Simulation summary

Calculations on gaseous ZrClBr2 (name: dibromochlorozirconium) with binary-encounter-Bethe (BEB) theory on G0W0 levels//ωB97X-D3(BJ) (remark: not checked against measurements) yield a peak total electron-impact ionisation cross-section of 16.5 Å² and a position of the maximum in the electron ionisation cross-section of 63 eV.